DFT results

compound & space group & system & method & remark & result \\
\hline
titanium gallium nitride (Ti₃GaN) & Pm3̄m & (110) slab & r2SCAN & - & vacuum work function 2.92 eV \\
lanthanum indium iodide (LaIn₃I₆) & P2₁/c & (101̄) slab & r²SCAN+rVV10 & perhaps lowered by a distortion & specific surface energy 0.19 J m⁻² \\